First-principles data

| Crystal | Symmetry | System | expt. | Theory | Remark | Result |
|---|---|---|---|---|---|---|
| vanadium molybdenum silicide (VMoSi4) | Cmme | - | - | r2SCAN meta-GGA | - | cell volume per atom 13.0 Å³ per atom |
| RuCo2Ni2Al5 | P4mm | (110) surface, 8.2 Å film | - | DFT (PBEsol) | - | average nearest-neighbour interatomic distance 2.424 angstrom; film thickness t from the outermost nuclear positions 6.329 angstrom; shortest nearest-neighbor distance 2.341 angstrom |
| Ag2Sn2Si3GeTe8 | C2/m | - | - | r2SCAN meta-GGA | - | cell volume per atom 26.4 Å³ per atom |
| intermetallic Ir3Rh3TiAl | Fmmm | - | - | DFT (PBEsol) | - | average DOS within approximately ±0.4 eV of the Fermi level 0.818 states/eV per atom; G_Hill 132.6 GPa; VRH Young's modulus 343.9 GPa; highest Gamma-point phonon wavenumber of the calculated cell 296.0 cm^-1; energy of mixing ΔE_mix (reference states: Ir3Rh3Al2 and Ir3Rh3Ti2, both in space group Pmmm) -11.19 meV/atom; Voigt-Reuss-Hill Poisson ratio ν_VRH 0.297 |
| titanium germanide (Ti2Ge) | I4/mmm | Pb substituting for Ge (PbGe), 1 in 10 | - | r²SCAN+SOC | - | average DOS within approximately ±0.4 eV of the Fermi level 0.940 states/eV per atom |
| In5Al2P4Sb3 | Cm | neutral vacant Sb site (VSb) (next to 4 In), 42-atom cell, from the pure elements | - | HSE06 hybrid DFT | doubtful: it includes the strain energy of another functional's geometry | defect formation energy 1.95 eV |
| wurtzite-stannite copper zinc silicon selenide | - | - | band gap 2.2 eV (wurtz-stannite, 300 K, indirect) | evGW0@r²SCAN | - | calculated largest energy gap near the Fermi level 1.243 eV; calculated energy gap between occupied and unoccupied states 1.243 eV |
| Ge5S2Se2Te (010) | Cm | 7.8 Å film | - | HISS+SOC | - | conduction band minimum below the vacuum level 3.84 eV |
| barium lanthanum tantalum oxide (Ba2LaTaO6) | R-3 | Y substituting for Ta (YTa), 1 in 4 | - | r2SCAN meta-GGA | - | unit-cell edge length a 6.195 angstrom; length of lattice vector c 14.92 angstrom; average bond length at the dopant site (6 nearest neighbors) 2.210 angstrom; ΔV_atom/V_atom 2.083 % |
| Ca3Al2O6 | I4/mmm | (101) surface, 7.2 Å film | - | DFT-LDA | - | conduction band minimum below the vacuum level 2.55 eV |
| SnGeS2Se2 | P21/m | nanosheet, 3 layers | - | HSE06 hybrid DFT | - | calculated electronic band gap 1.10 eV |
| SnGeSi4N8 | Pm | - | - | GFN1-xTB (tight binding) | - | incompressibility 140 GPa |
| intermetallic TiTaMo2 | Cmcm | - | - | r2SCAN meta-GGA | - | cell volume per atom 16.2 Å³ per atom |
| titanium indium selenide (Ti3In2Se6) | C2/m | (010) slab, 10.6 Å film | - | GAM | doubtful: it includes the strain energy of another functional's geometry | E_surf 0.16 J/m² |
| scandium platinum silicide (Sc3Pt7Si4) | P-1 | Nb substituting for Sc (NbSc) (16-fold site), 1 in 6 | - | HISS | - | average DOS within approximately ±0.4 eV of the Fermi level 0.332 states/eV per atom |
| WB (tungsten monoboride) | - | thin film exposing the (100) face, about 10 Å thick, with V for the outermost W | - | PBEsol+DMFT | - | largest lasting magnetic moment of any d shell in the paramagnetic regime 0.624 Bohr magnetons; largest instantaneous d-shell magnetic moment 1.981 Bohr magnetons; quasiparticle mass renormalisation 1.389 |
| CsZnAs | C2/m | (010) surface, 8.3 Å film | - | r²SCAN+SOC | - | calculated min. direct gap 1.086 eV |
| InGa2N2As | Imm2 | - | - | vdW-DF-cx | - | calculated electronic band gap 0.00 eV |
| HfPt3Se8 | - | Nb substituting for Pt (site 2 of 2) in a sheet, 1 in 9 | - | r2SCAN meta-GGA | - | work function Φ 4.87 eV |
| MgZn2SSe2 | P3m1 | - | - | DFT-LDA | doubtful: it includes the strain energy of another functional's geometry | ΔHf -0.89 eV atom⁻¹ |
| hafnium zirconium titanium telluride (Hf2ZrTiTe8) | - | nanosheet | - | TM | - | average DOS within approximately ±0.4 eV of the Fermi level 0.343 states/eV per atom |
| intermetallic Pt2NiCu5 | Pbam | neutral vacant Cu site (VCu) (site 2 of 3), 32-atom cell, from the pure elements | - | vdW-DF2 | doubtful: it includes the strain energy of another functional's geometry | defect formation energy 0.22 eV |
| Fr3KBrCl3 | Amm2 | - | - | DFT (PBEsol) | - | incompressibility 14 GPa |
| intermetallic La3Ag2Al4 | - | thin film exposing the (001) face, about 8 Å thick (on the ordered crystal's own axes), with In for the outermost Al | - | DFT (PBEsol) | - | average nearest-neighbour interatomic distance 2.887 angstrom; z_max − z_min of the atomic positions 6.026 angstrom; shortest interatomic distance between a substituted site and the remainder of the film 2.816 angstrom |
| GeO2 | C2/m | (001) surface, 10.6 Å film | - | SOGGA | - | conduction band minimum below the vacuum level 5.46 eV |
| HfSeTe | Pm | P substituting for Se (PSe) (site 2 of 4), 1 in 8 | - | HSE12s | - | average DOS within approximately ±0.4 eV of the Fermi level 0.166 states/eV per atom |
| Ba2HfOS3 | Immm | - | - | HSE06 hybrid DFT | - | calculated min. direct gap 2.619 eV |
| iron tungsten boride (Fe5W3B8) | C2 | - | - | r2SCAN meta-GGA | - | W–neighbour distance averaged over the 7 closest atoms 2.272 angstrom; Fe–neighbour distance averaged over the 7 closest atoms 2.240 angstrom |
| SrMnZrN3 | - | (110) film, about 9 Å thick (on the ordered crystal's own axes) | - | DFT (PBEsol) | - | calculated electronic band gap 0.16 eV |
| iron hafnium fluoride (Fe2HfF8) | I-42m | - | - | HSE06 hybrid DFT | - | maximum atom-resolved spin moment 3.606 Bohr magnetons |
| FeAs2O | Pmc21 | - | - | rVV10 | - | maximum atom-resolved spin moment 2.879 Bohr magnetons |
| Zr3Cr8Al | P3m1 | neutral Cr vacancy (site 2 of 4), 36-atom cell, from the pure elements | - | DFT-LDA | doubtful: it includes the strain energy of another functional's geometry | defect formation energy 2.30 eV |